According to DFT-LDA, N7 Nb1 Ti4 Zr2 (R-3m) (at 3 gigapascals) has an average DOS within approximately ±0.4 eV of the Fermi level of 0.376 states/eV per atom.
According to LAK, N6 Nb3 Ta2 Ti1 (P3m1) (biaxial ε∥ = +0.8%, (0001) plane) has an average DOS within approximately ±0.4 eV of the Fermi level of 0.279 states/eV per atom.
At the SCAN level, In8 Ir1 La2 (P4/mmm) shows an average DOS within approximately ±0.4 eV of the Fermi level of 0.364 states/eV per atom.
At the TPSS level, Nb1 Si2 Ta2 V1 (P3m1) shows an average DOS within approximately ±0.4 eV of the Fermi level of 0.545 states/eV per atom.
At the DFT (PBEsol) level, Al5 Li13 (P-3m1) shows an average DOS within approximately ±0.4 eV of the Fermi level of 0.361 states/eV per atom.
According to PW91, Ge1 Pb1 Si1 Sn1 (Pmm2) (biaxial ε∥ = -1.5%, (001) plane) has an average DOS within approximately ±0.4 eV of the Fermi level of 0.094 states/eV per atom.
At the DFT (PBEsol) level, WMoGe2Si2 (Cm) (-2% biaxial strain in the (001) plane) shows an average DOS within approximately ±0.4 eV of the Fermi level of 0.158 states/eV per atom, an energy relative to the unstrained structure of 19.85 meV/atom and a mean in-plane stress (negative in compression) of -11.69 GPa.
According to DFT (PBEsol), PdSb2 (Pa-3) has an average DOS within approximately ±0.4 eV of the Fermi level of 0.337 states/eV per atom.
According to DFT (PBEsol), Ba3 O7 Rh1 V1 (I4mm) has an average DOS within approximately ±0.4 eV of the Fermi level of 0.394 states/eV per atom, a spin polarisation of the electronic states near the Fermi level of -4.67 % and a maximum spin magnetic moment on a single atom of 0.169 μ_B.
According to DFT (PBE), Li1 Mn2 Se4 (Fd-3m) has an average DOS within approximately ±0.4 eV of the Fermi level of 0.477 states/eV per atom, a spin polarisation of the electronic states near the Fermi level of 42.67 % and a maximum spin magnetic moment on a single atom of 3.445 μ_B.
According to DFT (PBE), Li18 Si3 Sn5 (P3m1) (in the Li18Si3Ge5 lattice) has an average DOS within approximately ±0.4 eV of the Fermi level of 0.199 states/eV per atom.
At the rev-vdW-DF2 level, Mo2 Nb1 Re1 S8 (P3m1) shows an average DOS within approximately ±0.4 eV of the Fermi level of 0.397 states/eV per atom, a spin polarisation of the electronic states near the Fermi level of 6.27 % and a maximum spin magnetic moment on a single atom of 0.284 μ_B.
According to DFT-LDA, Sc1 Se1 (P-3m1) (biaxial ε∥ = -2%, (0001) plane) has an average DOS within approximately ±0.4 eV of the Fermi level of 0.463 states/eV per atom.
According to DFT (PBEsol), Ga1 Te8 V4 (F-43m) has an average DOS within approximately ±0.4 eV of the Fermi level of 0.469 states/eV per atom, a spin polarisation of the electronic states near the Fermi level of -26.47 % and a maximum spin magnetic moment on a single atom of 1.280 μ_B.
According to DFT (PBEsol), Cr1 Mo2 N6 Ta3 (C2/m) (biaxial ε∥ = -0.75%, (001) plane) has an average DOS within approximately ±0.4 eV of the Fermi level of 0.384 states/eV per atom.
According to DFT (PBEsol), Hf1 Mo4 N6 Zr1 (P-3m1) (-3% uniaxial strain parallel to [0001]) has an average DOS within approximately ±0.4 eV of the Fermi level of 0.350 states/eV per atom, an energy relative to the unstrained structure of 19.53 meV/atom and a uniaxial stress (tension positive) of -19.46 GPa.